{"compound": "Hf2GaN", "space_group": "R-3m", "method": "RPA@PBEsol", "remark": "doubtful: it includes the strain energy of another functional's geometry", "ΔEf [eV per atom]": -1.06}
{"compound": "trigonal Ca2PdAu3Cd2", "space_group": "P3m1", "system": "on the lattice of Ca2PdAu3In2", "method": "MACE-MPA-0 (machine-learned potential)", "C44 [GPa]": 20.83, "polycrystalline Poisson's ratio ν (Hill average)": 0.337, "polycrystalline P-wave velocity [km/s]": 3.004, "aggregate shear-wave velocity VS [km/s]": 1.491, "ΘD (elastic) [K]": 176.3}
{"compound": "PdSn", "space_group": "Pnma", "system": "+0.75% uniaxial strain along [100]", "method": "r²SCAN", "DOS within ~0.2 eV of EF [states/eV per atom]": 0.230, "ΔE vs. the undeformed cell [meV atom⁻¹]": 0.207, "applied uniaxial stress (σ > 0 for tension) [GPa]": 0.436}
{"compound": "hexagonal TiO", "space_group": "P-62m", "method": "GGA-PBEsol", "bulk modulus B0 [GPa]": 237}
{"compound": "monoclinic Fe2CoNi8", "space_group": "C2/m", "method": "BEEF-vdW", "total magnetic moment per atom [Bohr magnetons per atom]": 1.06}
{"compound": "tetragonal LaPO4", "space_group": "I41/a", "method": "MACE-MPA-0 (machine-learned potential)", "C44 [GPa]": 41.30, "polycrystalline Poisson's ratio ν (Hill average)": 0.367, "polycrystalline P-wave velocity [km/s]": 6.170, "aggregate shear-wave velocity VS [km/s]": 2.826, "ΘD (elastic) [K]": 407.7, "expt.": "LaPO4 (monazite, P21/c): Poisson's ratio 0.28"}
{"compound": "C18H12Br4", "space_group": "P-1", "method": "r2SCAN+rVV10", "ΔEf [eV per atom]": -0.01}
{"compound": "tetragonal Au2CuPbSe4", "space_group": "I-42m", "method": "r²SCAN", "DOS within ~0.2 eV of EF [states/eV per atom]": 0.563}